First-principles data

* α-cristobalite SiO2(101) surface with 4.9 single silanol groups per nm², C atom (in C2H8GaHfO3; bonded to 3 H and Ga; one of 2 alike) of the adsorbed product of the step Hf-O-H* + GaMe3 → Hf-O-GaMe2* + CH4 (earlier: HfCl4 binds at O-H and loses Cl as HCl, then H2O replaces the grafted group's Cl with OH, releasing HCl (three times)), coverage 0.61 per nm²: r2SCAN ΔSCF on r2SCAN+rVV10 geometries (remark: not checked against measurements; the product may have lower forms) ΔBE(C 1s) vs. C bonded to 3 H and Ga in GaMe3(g) -0.34 eV, initial-state part of the C 1s shift (relative to C bonded to 3 H and Ga in gaseous GaMe3) 0.34 eV, final-state (screening) part of the C 1s shift (relative to C bonded to 3 H and Ga in gaseous GaMe3) -0.68 eV